1. Ca3N2 [R-3c, no. 167], (0001)-oriented surface, N termination above 3 Ca, from the bulk band edges: hybrid DFT (HSE06) electron affinity 0.8 eV
2. Ca2VO4 [Pbam, no. 55], (201)-oriented surface, Ca termination above O, from the bulk band edges: hybrid DFT (HSE06) electron affinity 1.2 eV
3. Ba2ZrTiO6 [Fm-3m, no. 225], (210)-oriented surface, half a layer of Ba2O2 termination above ZrTiO4, from the bulk band edges: DFT (r2SCAN) electron affinity 2.4 eV
4. Li2SnSe3 [Cc, no. 9], (11-1)-oriented surface, Sn termination above Li, from the bulk band edges: r2SCAN+rVV10 electron affinity 4.4 eV
5. TeSe5 [C2, no. 5], (20-1)-oriented surface, half a layer of Te termination above Se, from the bulk band edges: hybrid DFT (HSE06) electron affinity 3.9 eV
6. SrCaZnSb2 [Cmc21, no. 36], (010)-oriented surface, Sr termination above Sb, from the bulk band edges: hybrid DFT (HSE06) electron affinity 2.1 eV
7. La2SiO5 [P21/c, no. 14], (10-2)-oriented surface, O termination above O and O, from the bulk band edges: DFT (r2SCAN) electron affinity 1.7 eV
8. BaGeF6 [R-3, no. 148], (14-50)-oriented surface, F (out of BaGeF2) termination above half a layer of F, half a layer of F, BaGeF (out of BaGeF2) and 2 F, from the bulk band edges: hybrid DFT (HSE06) electron affinity 2.2 eV